Computed values

wurtzite GaN (P63mc), Al on Ga's site next to interstitial Be, charge +2, atom: Be with 3 N at 1.67 to 1.68 Å, 1 Al at 2.24 Å and 5 Ga at 2.26 to 2.59 Å, part of the defect by PBEsol ΔSCF on r2SCAN geometries (remark: such values missed their lab check, which had only other elements) => Be 1s binding energy minus that of beryllium substituting for gallium in charge state -1 2.61 eV
cubic gallium(III) arsenide, (Be_Ga–H_i) defect complex, charge 0, atom: Be with 3 As at 2.22 to 2.23 Å, part of the defect by r2SCAN ΔSCF (remark: such values missed their lab check, which had only other elements; one k-point can split like atoms by about 0.3 eV) => Be 1s binding energy minus that of beryllium substituting for gallium in charge state -1 0.66 eV
zinc-blende AlAs (F-43m), Be on Al's site next to Si on Al's site, charge 0, atom: Be with 4 As at 2.29 to 2.35 Å, part of the defect by r2SCAN ΔSCF (remark: such values missed their lab check, which had only other elements; one k-point can split like atoms by about 0.3 eV; less sure, as charge may have moved towards the hole) => Be 1s binding energy minus that of beryllium substituting for aluminum in charge state -1 0.37 eV
cubic boron arsenide, (As_B–Be_B) defect complex, charge +1, atom: Be with 4 As at 2.12 to 2.13 Å, part of the defect by HSE06 ΔSCF on r2SCAN geometries (remark: such values missed their lab check, which had only other elements; one k-point can split like atoms by about 0.3 eV) => Be 1s binding energy minus that of beryllium substituting for boron in charge state -1 0.93 eV